Simulation summary

| formula | space group | case | measured | functional | remark | result |
|---|---|---|---|---|---|---|
| FeNiPt2 | P4/mmm | - | - | r2SCAN | - | maximum atomic magnetic moment μ_max 3.49 μB; magnetization 1.11 T; abs(P(EF)) 52 %; magnetic energy difference ΔE = E_other − EFM (lowest-energy other order) 36 meV per magnetic atom |
| CuFeLa2O6 | No. 148 | spins: c | - | r²SCAN with spin-orbit coupling | - | E_inv (r2SCAN, negative for inverted bands) 0.46 eV |
| Ag6As2Ba | No. 123 | - | - | r2SCAN | - | ρ 8.19 g/cm3; formation energy ΔEcp relative to the most competing phases 24 meV atom⁻¹; cohesive energy 3.08 eV/atom; electronic density of states at the Fermi level N(EF) 0.25 per eV per atom |
| TcCuAl2 | P4/mmm | - | - | r2SCAN | - | cell volume per atom 13.3 A^3/atom |
| Bi | C2/m | - | - | r²SCAN+rVV10 | - | N(EF) divided by the mean N(E) on the emptier side 1.11; average density of states on the emptier side 0.46 per eV per atom |
| R-Nb2O5 | C2/m | - | - | HSE06 | - | magnetization M 0.00 μ_B/atom |
| La3Mn4Sn4 | Immm | (001) surface | - | r2SCAN | - | E_surf 1.13 J/m2 |
| CeGaPd2Si(100) surface | No. 129 | - | - | r2SCAN | - | E_surf 1.31 J/m2 |
| Li4WO5 | I4 | - | - | r2SCAN | - | ρ 5.48 g/cm3; formation energy ΔEcp relative to the most competing phases 30 meV atom⁻¹; cohesive energy 5.21 eV/atom |
| BaPt2S3 | P41212 | (101) surface | - | r2SCAN | may be polar | E_surf 0.84 J/m2 |
| diamond-cubic germanium | No. 227 | - | shear modulus 56.6 GPa (diamond, isotropic polycrystal average), Young's modulus 132 GPa | r2SCAN | - | G-modulus 55 GPa; Young's modulus of elasticity 132 GPa |
| K2BiF5 | Pnma | (100) surface | - | r²SCAN+rVV10 | - | E_surf 0.42 J/m2 |